Simulation summary

Task: estimate the GGA-PBEsol result for Rb$_{2}$Sr(TeO$_{3}$)$_{2}$ (R$\bar{3}$).
Answer: share of the other modes' expansion at 300 K that stiffening modes cancel, by PBEsol 0.0 %